{"compound": "Cs2Ga2Te3S", "space_group": "C2/c, no. 15", "method": "HSE06", "magnetic moment per atom [μB/atom]": 0.00}
{"compound": "Pb2O3", "space_group": "R-3", "method": "r2SCANh", "magnetic moment per atom [μB/atom]": 0.00}
{"compound": "NaTiSi2O6", "space_group": "C2/c, no. 15", "method": "r2SCAN", "remark": "the magnetic order is undecided", "magnetic moment per atom [μB/atom]": 0.10}
{"compound": "ZnBeTe2", "space_group": "Pmn21, no. 31", "method": "r2SCAN", "magnetic moment per atom [μB/atom]": 0.00}
{"compound": "Sc15Ru8OsPt7Si", "space_group": "Cm, no. 8", "method": "PBEsol", "magnetic moment per atom [μB/atom]": 0.00}
{"compound": "LiFeSiO4", "space_group": "R3, no. 146", "method": "r2SCAN+U", "magnetic moment per atom [μB/atom]": 0.00}
{"compound": "Bi2BeTa2O9", "space_group": "Cc, no. 9", "method": "r2SCAN", "magnetic moment per atom [μB/atom]": 0.00}
{"compound": "NaAlSiTeSe3", "space_group": "P1, no. 1", "method": "r2SCAN+rVV10", "magnetic moment per atom [μB/atom]": 0.00}
{"compound": "La6AuTe5", "space_group": "P-3m1, no. 164", "method": "r2SCAN+D4", "magnetic moment per atom [μB/atom]": 0.00}
{"compound": "MgAl6GeP8", "space_group": "Pm, no. 6", "method": "r2SCAN", "magnetic moment per atom [μB/atom]": 0.00}
{"compound": "Mg4SnGe11Se24", "space_group": "P312, no. 149", "method": "r2SCAN", "magnetic moment per atom [μB/atom]": 0.00}
{"compound": "AgCr2F7", "space_group": "Imma, no. 74", "method": "r2SCAN", "magnetic moment per atom [μB/atom]": 0.00}
{"compound": "CaGa2Se2S2", "space_group": "Cccm, no. 66", "method": "r2SCANh", "magnetic moment per atom [μB/atom]": 0.00}
{"compound": "CaScHf2N4", "space_group": "Imma", "method": "r2SCAN", "magnetic moment per atom [μB/atom]": 0.00}
{"compound": "SrCo3Rh3As4", "space_group": "P-6m2", "method": "r2SCAN", "magnetic moment per atom [μB/atom]": 0.00}
{"compound": "Gd2Si2O7", "space_group": "Pnma", "method": "r2SCAN", "remark": "the magnetic order is undecided", "magnetic moment per atom [μB/atom]": 0.00}